{"compound": "Fe3Co2Ni", "space_group": "P-3m1", "system": "(11-20) surface, 8.0 Å film", "method": "GGA-PBEsol", "net spin moment [μ_B/atom]": 2.1}
{"compound": "NiCoSi2", "space_group": "No. 25", "system": "(110) surface, slab thickness = 8.6 Å", "method": "DFT-LDA", "net spin moment [μ_B/atom]": 0.0}
{"compound": "poitevinite (H2CuSO5)", "method": "LDA+U", "net spin moment [μ_B/atom]": 0.1}
{"compound": "AlCo", "space_group": "No. 166", "method": "revPBE", "net spin moment [μ_B/atom]": 0.4}